When Zn2SeTe (R3m) is calculated with rVV10, the average volume per atom is 30.3 Å3/atom.

We ran HSE06 on InSnSb (P3m1) (under uniaxial strain of -0.75% in the [0001] direction) and found that its average volume per atom is 29.4 Å3/atom.

When Hg2SnSiBi4 (I-4) is calculated with LDA (remark: without LO-TO splitting), the top zone-centre optical mode is 283 1/cm.

We ran HSE06 on Li2RaGeSe4 (I-42m) (biaxially strained by -1.6% in the (001) plane) and found that its calculated bandgap energy is 2.43 eV.